DFT results

MgZn2Se3 (Cc), electrons / HSE06 + SOC / Seebeck coefficient at 600 K and a carrier concentration of 1e+18 cm⁻³: -351 uV/K / Seebeck coefficient at 600 K and a carrier concentration of 1e+19 cm⁻³: -168 uV/K / Seebeck coefficient at 600 K and a carrier concentration of 1e+20 cm⁻³: -50 uV/K
monoclinic CaTiGeO5 (C2/c, no. 15), electrons / r²SCAN + SOC / Seebeck coefficient at 600 K and a carrier concentration of 1e+18 cm⁻³: -657 uV/K / Seebeck coefficient at 600 K and a carrier concentration of 1e+19 cm⁻³: -460 uV/K / Seebeck coefficient at 600 K and a carrier concentration of 1e+20 cm⁻³: -272 uV/K / Seebeck coefficient at 600 K and a carrier concentration of 1e+21 cm⁻³: -135 uV/K
rhombohedral Ba2LaTaO6 (R-3, no. 148), electrons / r²SCAN + SOC / Seebeck coefficient at 600 K and a carrier concentration of 1e+18 cm⁻³: -736 uV/K / Seebeck coefficient at 600 K and a carrier concentration of 1e+19 cm⁻³: -538 uV/K / Seebeck coefficient at 600 K and a carrier concentration of 1e+20 cm⁻³: -341 uV/K / Seebeck coefficient at 600 K and a carrier concentration of 1e+21 cm⁻³: -151 uV/K
tetragonal Mg3ZnO4 (P4/mmm, no. 123), electrons / r²SCAN + SOC / Seebeck coefficient at 600 K and a carrier concentration of 1e+18 cm⁻³: -449 uV/K / Seebeck coefficient at 600 K and a carrier concentration of 1e+19 cm⁻³: -255 uV/K / Seebeck coefficient at 600 K and a carrier concentration of 1e+20 cm⁻³: -95 uV/K
monoclinic BaAgAuGeSe4 (C2, no. 5), holes / r²SCAN + SOC (remark: The undoped crystal's own electrons and holes change the coefficient by 10 μV/K or more up to 10¹⁸ per cm³ at 600 K and up to 10¹⁹ at 900 K, and the second set's often at heavier doping and lower temperature too. Those values hang on the gap, and on giving electrons and holes the same relaxation time. r2SCAN usually makes a gap too narrow. HSE06 gives these bands a gap of 0.81 eV) / Seebeck coefficient at 600 K and a carrier concentration of 1e+18 cm⁻³: 292 uV/K / Seebeck coefficient at 600 K and a carrier concentration of 1e+19 cm⁻³: 281 uV/K / Seebeck coefficient at 600 K and a carrier concentration of 1e+20 cm⁻³: 112 uV/K
NO3Br (P212121), electrons / r²SCAN + SOC / Seebeck coefficient at 600 K and a carrier concentration of 1e+18 cm⁻³: -740 uV/K / Seebeck coefficient at 600 K and a carrier concentration of 1e+19 cm⁻³: -542 uV/K / Seebeck coefficient at 600 K and a carrier concentration of 1e+20 cm⁻³: -345 uV/K / Seebeck coefficient at 600 K and a carrier concentration of 1e+21 cm⁻³: -162 uV/K
trigonal Mg2Al2S5 (P-3m1, no. 164), electrons / HSE06 + SOC / Seebeck coefficient at 600 K and a carrier concentration of 1e+18 cm⁻³: -639 uV/K / Seebeck coefficient at 600 K and a carrier concentration of 1e+19 cm⁻³: -442 uV/K / Seebeck coefficient at 600 K and a carrier concentration of 1e+20 cm⁻³: -251 uV/K / Seebeck coefficient at 600 K and a carrier concentration of 1e+21 cm⁻³: -90 uV/K
rhombohedral boron subarsenide (R-3m, no. 166), holes / r²SCAN + SOC / Seebeck coefficient at 600 K and a carrier concentration of 1e+18 cm⁻³: 751 uV/K / Seebeck coefficient at 600 K and a carrier concentration of 1e+19 cm⁻³: 553 uV/K / Seebeck coefficient at 600 K and a carrier concentration of 1e+20 cm⁻³: 359 uV/K / Seebeck coefficient at 600 K and a carrier concentration of 1e+21 cm⁻³: 186 uV/K